DFT results

At the DFT-PBEsol level, hexagonal IrCu₁₁ [P6̄2m] shows a density of states within about 0.4 eV of the Fermi energy of 0.433 states/eV per atom.
According to rev-vdW-DF2, orthorhombic LuSe₂ [Pmmn] has a density of states within about 0.4 eV of the Fermi energy of 0.153 states/eV per atom.